Simulation summary

## Ba2MgF6 (P-3m1)
DD-r2SCANH with spin-orbit coupling results
energy by which the lowest direct gap exceeds the band gap with the DD-r2SCANH functional: 0.30 eV

## RbLiSi<sub>2</sub>O<sub>5</sub> (No. 9)
DD-r2SCANH with spin-orbit coupling results
energy by which the lowest direct gap exceeds the band gap with the DD-r2SCANH functional: 0.00 eV

## RbTaF6 (Fm-3m)
DD-r2SCANH with spin-orbit coupling results
energy by which the lowest direct gap exceeds the band gap with the DD-r2SCANH functional: 0.00 eV

## SrTa<sub>2</sub>O<sub>6</sub> (No. 193)
DD-r2SCANH with spin-orbit coupling results
energy by which the lowest direct gap exceeds the band gap with the DD-r2SCANH functional: 0.04 eV